Calculated properties

the breaking of the Ga-O bond by H3PO4(aq) in gallium silicate modeled as the cluster Ga(OH)2(H2O)-OSi(OH)3 (with 3 extra explicit water molecules and 1 M etchant, route where the new group first attaches to the metal) was studied in LC-ωPBE-D3(BJ)/SMD//B3LYP-D4 (remark: this method missed its lab check; includes the metal's uptake of water; the metal may hold too few waters; forms with a further bridge, which can be much lower, were left out), where its ΔG(separated reactants → product complex) at 25 °C equals -19.4 kJ mol⁻¹.